The reaction O-H* + Ru(EtCp)2 → O-Ru(EtCp)* + EtCpH (Ru(EtCp)2 = bis(ethylcyclopentadienyl)ruthenium) at a full inhibitor layer of acetic acid (bound by AcOH + OH* → C2H3O2* + H2O; 3.4 per nm²), less one molecule per cell, on amorphous SiO2 surface with an OH density of 4.1 nm⁻² (simulation cell cross-section 1.45 nm²) was studied in optB88-vdW//r²SCAN+rVV10 (remark: not checked against measurements; one patch of a glass that a learned potential made; the slab has a lower form), where its ETS relative to the separated reactants equals 0.74 eV, its barrier height measured from the adsorbed state equals 1.77 eV, its ΔEr for forming the adsorbed products from the non-interacting reactants equals 0.02 eV and its energy of the separated products relative to the separated reactants equals 1.40 eV.
Within r2SCAN, B on C's site in C (Fd-3m) (charge -1) is found to have an off-center displacement of B of 0.00 Å.
wurtzite Al0.75Sc0.25N with Hf on 12.5% of the cation sites and compensating vacancies on 4.17% of the cation sites (stress-free, one quasi-random Al28Sc12Hf6N48 cell) was studied in r2SCAN (remark: the same calculation in r2SCAN+rVV10 missed its lab check), where its optical dielectric constant normal to the c-axis equals 5.17 and its ion-clamped dielectric constant parallel to c equals 5.46.
TaCl5 adsorbed on the clean RuAl(110) surface (molecular adsorption, coverage 1.00 nm⁻²) was studied in r²SCAN+rVV10 (remark: at best metastable, as a reacted form is lower in r2SCAN+rVV10), where its q_ads (Bader, net) equals -0.83 e and its Φ(with adsorbate) − Φ(without adsorbate) equals 0.73 eV.
Within PBE0-D3(BJ)/SMD//B3LYP-D4, the wet-etch step in which aqueous HF2⁻ cleaves the Si-Si bond of the Si(OSiH3)(SiH3)2-SiH3 cluster representing the silicon underlying the native oxide (direct reaction in 1 M etchant without forming an adduct, 3 extra explicit solvent waters) (remark: this method missed its lab check; in ωB97M-V/SMD it lies below a neighboring minimum, so is no barrier from that side) is found to have a relative Gibbs energy of TS2 (2 H transfers, 25 °C, separated reactants = 0) of 87.9 kJ/mol.
gaseous W(NtBu)2(NMe2)2 (name: bis(tert-butylimido)bis(dimethylamido)tungsten (BTBMW)) was studied in PBE0-D3(BJ)//ωB97X-D3(BJ) (remark: not checked against measurements), where its vertical IP equals 6.89 eV, its ionization energy (adiabatic) equals 6.89 eV, its electron affinity (adiabatic) equals 0.01 eV and its anion vertical detachment energy equals 1.06 eV.
an extra Pb atom in amorphous Si3N4 (charge +2, mean over cells' lowest sites) was studied in r2SCAN (remark: a learned potential made the glass; the guest binds to a flaw of the glass in some cells), where its Bader charge on the Pb atom equals 1.23 e and its N↑ − N↓ equals 0 Bohr magnetons.
Within RPBE on r²SCAN+rVV10 geometries, one Sb atom on free-standing monolayer 1T-SnS2 with two S vacancies, one in each face and as close as they can be (remark: the same calculation in r2SCAN+rVV10 missed its lab check) is found to have a binding energy at the global-minimum site with respect to the free atom, positive if bound of 1.60 eV, an ETS (through-sheet penetration, free atom = 0) of 0.34 eV, a most favourable site energy, adatom on the perfect sheet taken as zero of -1.14 eV and an energy of the penetration transition state referenced to the adatom on the pristine sheet of 0.81 eV.
Within ωB97X-D3(BJ), gaseous RhMe⁻ (doublet, anion of: methylrhodium) is found to have a rhodium–carbon distance of 2.016 Å.
Se-substituted SnO2 (P42/mnm, O-site dopant fraction x = 2.08%, N_Se = 1.1×10²¹ cm⁻³) (periodic array of neutral dopants, at the undoped r2SCAN lattice, site symmetry m, no spin-orbit coupling) was studied in r2SCAN (remark: not checked against measurements; another form is close in energy, and other methods may prefer it), where its computed mean energy of the second-lowest impurity band in the gap (above the valence band edge) equals 0.64 eV, its computed bottom of the second-lowest impurity band in the gap (above the valence band edge) equals 0.61 eV, its computed top of the second-lowest impurity band in the gap (above the valence band edge) equals 0.67 eV, its filling of the second-lowest impurity band in the gap equals 100 %, its share on Se of the second-lowest impurity band in the gap equals 44 % and its share on Se's neighbors of the second-lowest impurity band in the gap equals 5 %.
Within r²SCAN+rVV10, SH on Se's site in free-standing monolayer 1T-PtSe2 (remark: not checked against measurements) is found to have a formation energy when neutral (from α-S, H2 gas and solid Se) of 0.70 eV.
Butanethiol adsorbed on β-Si3N4(0001) with 6.0 Cl and 6.0 NH per nm² (1.50 nm² cell, gas at 10 Pa) was studied in transition-state theory on ωB97M-V//r²SCAN+rVV10 (remark: not checked against measurements), where its log10 θeq of the intact molecule at 250 °C, neglecting reactions equals -9.1.
Within ωB97M-V//ωB97X-D3(BJ), the gas-phase dissociation InH2(SMe) → InH(SMe) + H (remark: not checked against measurements) is found to have a bond dissociation energy at 0 K of 3.02 eV.
Within ωB97M-V/SMD//B3LYP-D4 with 12 explicit outer waters and a learned potential's vibrations, the aqueous conversion of [TiO(H2O)5]²⁺ (octahedral, singlet) to [TiO(H2O)6]²⁺ (pentagonal bipyramidal, singlet) (balanced with H2O(l)) (remark: not checked against measurements; unsure by about 10 kJ/mol) is found to have a standard free energy change ΔG° at 25 °C of 41.0 kJ/mol.
Within ωB97X-D3(BJ), the gas-phase reaction WCl5 + SiH3NHSiH3 → W(N(SiH3)2)Cl4 + HCl (second reactant: a molecular model of an imide bridge; surface modeled: silicon nitride) is found to have a first reactant's reacting W–Cl bond length of 2.30 Å, a MBO(W–Cl) for the reacting bond in the first reactant of 1.10, a first reactant's Hirshfeld charge on tungsten of 0.51 e, an internuclear distance of the reacting H–N bond in the second reactant of 1.01 Å and a second-reactant Mayer bond order for the H–N bond that undergoes reaction of 0.91.
Pt/NiSi(010) (single adatom, clean surface, Pnma setting with b shortest) was studied in RPBE (remark: the same calculation in r2SCAN+rVV10 missed its lab check on barriers; probably depends on the cell's size; the thin slab distorts; the surface is metastable, as it has a lower form), where its minimum activation energy for surface diffusion by hopping equals 0.544 eV and its activation energy for surface diffusion by hopping, second-lowest-barrier direction equals 2.018 eV.